Computed values

LaIrSi in P213
functional: HSE06 hybrid DFT
calculated band-gap energy: 0.00 eV
experiment: band gap 0 eV (LaIrSi (ZrOS) type, a metal, no gap)

Co3Pt2Si5 in P4/mmm
functional: HSE06 hybrid DFT
remark: without LO-TO splitting
top zone-centre optical mode: 442 cm-1